Computed values

Task: estimate the r²SCAN+rVV10//rev-vdW-DF2 result for CH₄ adsorbed on Ir(211) with a precoverage of 8.2 CH₃ nm⁻² (1.09 nm² cell) (remark: the same calculation in rev-vdW-DF2 missed its lab check on clean surfaces).
Answer: adsorbate binding energy (negative = attractive) -0.15 eV and weakening of adsorption relative to the clean surface (positive if weaker) 0.21 eV